Simulation summary

[r2SCAN] Nb₃₆IrSi₂₃ (space group Pmm2, No. 25): theoretical density = 7.26 g/cm^3, signed distance to the hull of all other phases (positive above) = 44 meV atom⁻¹, atomization energy per atom = 6.46 eV/atom, density of states at the Fermi level = 0.55 per eV per atom